Computed values

When La1 Ni2 S4 [I41/a] (NM calculation) is calculated with HLE16, the calculated band gap is 0.00 eV.